| compound | space group | system | functional | remark | result |
|---|---|---|---|---|---|
| Cd1 Mg1 Se1 Te1 | No. 9 | - | optB86b-vdW | - | hole effective mass mh* harmonically averaged over directions 0.316 m₀ |
| Ca5 Mg1 S5 Te1 | No. 8 | - | SG4 | - | hole effective mass mh* harmonically averaged over directions 0.492 m₀ |
| Cd1 Hg1 Mg1 Te3 | No. 8 | - | PBEsol | - | hole effective mass mh* harmonically averaged over directions 0.175 m₀; G_Hill 13.08 GPa; Young's modulus (Voigt–Reuss–Hill average) 35.33 GPa; Poisson's ratio νH in the Hill approximation 0.351; polycrystalline P-wave velocity 3.115 km s⁻¹ |
| GaAl7Sb7As | Pmm2 | - | r2SCAN | - | hole effective mass mh* harmonically averaged over directions 0.193 m₀; excess enthalpy over a mechanical mixture of Pmm2 GaAl7As8 and Pmm2 GaAl7Sb8 22.36 meV atom⁻¹ |
| Ga2 S1 Se1 | No. 160 | isolated sheet, 1-layer | rev-vdW-DF2 | - | hole effective mass mh* harmonically averaged over directions 2.991 m₀ |
| Mg3 Se1 Te2 | No. 71 | - | MS-B86bl | - | hole effective mass mh* harmonically averaged over directions 0.499 m₀; excess enthalpy over a mechanical mixture of Fm-3m MgSe and Fm-3m MgTe 22.70 meV atom⁻¹ |
| Cd2 Pb2 S3 Te1 | No. 8 | - | r2SCAN+SOC | doubtful | hole effective mass mh* harmonically averaged over directions 0.570 m₀ |
| Br2 Cd1 F1 K1 | No. 11 | - | PBEsol | doubtful | hole effective mass mh* harmonically averaged over directions 0.939 m₀ |
| Au1 Co4 Na3 O8 | No. 44 | - | r2SCAN | doubtful | hole effective mass mh* harmonically averaged over directions 4.133 m₀ |
| Cs4Rb4ZnHgBi4 | C2/m | - | HSE06 | doubtful | hole effective mass mh* harmonically averaged over directions 1.210 m₀ |
| Ag1 Au3 Cs2 Rb2 S2 Se2 | No. 1 | - | HSE06 | doubtful: two programs disagree under PBEsol | hole effective mass mh* harmonically averaged over directions 0.803 m₀ |
| Ba2 Ge1 Pb1 S8 Sr2 | No. 6 | - | r2SCAN | - | hole effective mass mh* harmonically averaged over directions 0.556 m₀; median of the optical transition energies 6.322 eV |
| Ca4 Ge1 Se2 Te3 | No. 1 | - | PBEsol | - | hole effective mass mh* harmonically averaged over directions 0.635 m₀; excess enthalpy over a mechanical mixture of I4 Ca4GeSe5 and I4 Ca4GeTe5 23.12 meV atom⁻¹ |
| NbCoTe2 | P3m1 | - | LDA | - | hole effective mass mh* harmonically averaged over directions 0.954 m₀ |
| Cd2 Cl8 K2 Pd1 | No. 12 | - | r2SCAN | doubtful | hole effective mass mh* harmonically averaged over directions 4.131 m₀ |
| Cu4 O4 S3 Se1 Y4 | No. 107 | - | r2SCAN | - | hole effective mass mh* harmonically averaged over directions 0.831 m₀; excess enthalpy over a mechanical mixture of P4/nmm YCuOSe and P4/nmm YCuOS 1.521 meV atom⁻¹ |
| Ge1 In1 Te3 | No. 148 | - | LDA | doubtful | hole effective mass mh* harmonically averaged over directions 0.309 m₀ |
| Cd4 Se1 Te3 | No. 38 | - | PBEsol+D3(BJ) | doubtful: the gap is so narrow that the bands may be inverted | hole effective mass mh* harmonically averaged over directions 0.121 m₀ |
| Ba2MgBi2 | Cmc21 | - | PBEsol | - | hole effective mass mh* harmonically averaged over directions 0.188 m₀; G_Hill 15.70 GPa; Young's modulus (Voigt–Reuss–Hill average) 39.83 GPa; Poisson's ratio νH in the Hill approximation 0.268; polycrystalline P-wave velocity 2.848 km s⁻¹ |
| In4GaP4As | I-4m2 | - | r2SCAN | - | hole effective mass mh* harmonically averaged over directions 0.163 m₀ |
| Ge4 S4 Sn1 Te1 | No. 160 | - | r2SCAN | doubtful: the gap is so narrow that the bands may be inverted | hole effective mass mh* harmonically averaged over directions 0.131 m₀ |
| Bi1 Br1 Mg1 S2 | No. 12 | - | PBEsol | doubtful | hole effective mass mh* harmonically averaged over directions 1.153 m₀ |
| Cd3 Pb1 Se2 Te2 | No. 25 | - | r2SCAN | doubtful | hole effective mass mh* harmonically averaged over directions 1.267 m₀ |
| Ag1 Bi1 Br1 Cs2 I5 | No. 107 | - | PBEsol | - | hole effective mass mh* harmonically averaged over directions 0.311 m₀ |